HfI4 on F-terminated monoclinic HfO2(-111), 18.3 F per nm², molecular adsorbate, areal density 0.76 nm⁻² by HSE06-D3//r2SCAN+rVV10 (remark: not checked against measurements; the surface is metastable, as it has a lower form; at best metastable, as a reacted form is lower in r2SCAN+rVV10; a bond of the surface opens) -> adsorption energy E_ads (negative = exothermic) -1.39 eV
Si2H6 adsorbed on dried amorphous SiO2, with strained, exposed Si and 1.4 free OH per nm², coverage 0.69 per nm², intact by rev-vdW-DF2//r2SCAN+rVV10 (remark: the same calculation in r2SCAN+rVV10 missed its lab check; one small patch, and a learned potential made the glass; the surface is metastable, as it has a lower form; at best metastable, as a reacted form is lower in r2SCAN+rVV10) -> adsorption energy E_ads (negative = exothermic) -0.48 eV